Within rMS-RPBEl, purple plague (AuAl2) (space group Fm-3m) (+4.5% shear strain between [001] and [110]) is found to have a reflectance R at λ = 589 nm of 22.61 %, an index of refraction n for 589 nm light of 1.897, a k at 589 nm of 1.188, an index of refraction n for 193 nm light of 0.802 and a k at 193 nm of 1.930.
Within HSE06+BSE, rhombohedral CdSc2SnO6 (space group R3) is found to have a reflectance R at λ = 589 nm of 14.22 % and an index of refraction n for 589 nm light of 2.211.
Within TASK, anti-CdI2-type ditantalum carbide (+3.38% shear strain between [1-100] and [0001]) is found to have a reflectance R at λ = 589 nm of 50.49 %, an index of refraction n for 589 nm light of 3.486, a k at 589 nm of 2.835, an index of refraction n for 193 nm light of 2.206 and a k at 193 nm of 2.133.
Within r²SCAN, tetragonal Hg3S2Se (space group P-4m2) is found to have a reflectance R at λ = 589 nm of 28.14 %, an index of refraction n for 589 nm light of 3.037, an index of refraction n for 193 nm light of 1.866 and a k at 193 nm of 1.252.
tetragonal BaLuCuCoO5 (space group P4mm) was studied in MVS, where its reflectance R at λ = 589 nm equals 15.92 %, its index of refraction n for 589 nm light equals 2.096, its k at 589 nm equals 0.621, its index of refraction n for 193 nm light equals 2.110 and its k at 193 nm equals 0.591.
Within SCAN, orthorhombic BaCaCd4As4 (space group Cmmm) is found to have a reflectance R at λ = 589 nm of 43.41 %, an index of refraction n for 589 nm light of 4.274, a k at 589 nm of 1.548, an index of refraction n for 193 nm light of 0.921 and a k at 193 nm of 2.092.
Within r²SCAN, MgVO3 (space group Cmcm) (-2% biaxial strain in the (010) plane) is found to have a reflectance R at λ = 589 nm of 15.09 %, an index of refraction n for 589 nm light of 2.255, a k at 589 nm of 0.166, an index of refraction n for 193 nm light of 1.913 and a k at 193 nm of 0.980.
Within r²SCAN, trigonal Al6N2P3As (space group P3m1) (at 4 GPa) is found to have a reflectance R at λ = 589 nm of 24.37 %, an index of refraction n for 589 nm light of 2.949, a k at 589 nm of 0.056, an index of refraction n for 193 nm light of 2.124 and a k at 193 nm of 2.637.
Ti6AlInN2 (space group P4/mmm) (on the lattice of Ti6TlInN2) was studied in r²SCAN, where its reflectance R at λ = 589 nm equals 53.73 %, its index of refraction n for 589 nm light equals 4.215, its k at 589 nm equals 3.040, its index of refraction n for 193 nm light equals 1.453 and its k at 193 nm equals 2.422.
orthorhombic TaTi3C2Ge2 (space group Pmm2) (-0.8% uniaxial strain along [001]) was studied in r²SCAN, where its reflectance R at λ = 589 nm equals 47.24 %, its index of refraction n for 589 nm light equals 3.610, its k at 589 nm equals 2.473, its index of refraction n for 193 nm light equals 1.635 and its k at 193 nm equals 2.433.
Within r2SCAN+rVV10, monoclinic TiSn3SSe7 (space group Pm) is found to have a reflectance R at λ = 589 nm of 30.73 %, an index of refraction n for 589 nm light of 3.220, a k at 589 nm of 0.886, an index of refraction n for 193 nm light of 2.003 and a k at 193 nm of 2.329.
monoclinic Mn2Au5 (space group C2/m) (spins ferromagnetic) was studied in PBEsol, where its reflectance R at λ = 589 nm equals 50.95 %, its k at 589 nm equals 2.822 and its k at 193 nm equals 1.679.
hexagonal ruthenium monoboride (RuB) (space group P-6m2) (at 1.5 GPa) was studied in r²SCAN, where its reflectance R at λ = 589 nm equals 43.05 %, its index of refraction n for 589 nm light equals 3.365, its k at 589 nm equals 2.141, its index of refraction n for 193 nm light equals 2.391 and its k at 193 nm equals 2.092.
Within SOGGA, Sn6S2PoTe3 (space group C2/m) is found to have a reflectance R at λ = 589 nm of 72.81 %, an index of refraction n for 589 nm light of 3.475, a k at 589 nm of 5.576, an index of refraction n for 193 nm light of 1.188 and a k at 193 nm of 2.069.
monoclinic NbPdNi2Si4 (space group Pm) was studied in MN15-L, where its reflectance R at λ = 589 nm equals 50.23 %, its index of refraction n for 589 nm light equals 3.450, its k at 589 nm equals 2.816, its index of refraction n for 193 nm light equals 2.000 and its k at 193 nm equals 2.465.
Within PBEsol, In5GaAs3Sb3 (space group Pmm2) (+0.75% biaxial strain in the (100) plane) is found to have a reflectance R at λ = 589 nm of 41.54 %, an index of refraction n for 589 nm light of 3.875, an index of refraction n for 193 nm light of 0.790 and a k at 193 nm of 2.099.